Compound  Space group  System  Theory  Calculated E_g [eV]  measured
cesium silver bismuth chloride double perovskite  Fm-3m  -3.6% biaxial strain parallel to (111), zero out-of-plane strain  HSE06@PBE  2.69  unstrained Cs2AgBiCl6 (double perovskite, Fm-3m): band gap = 2.77 eV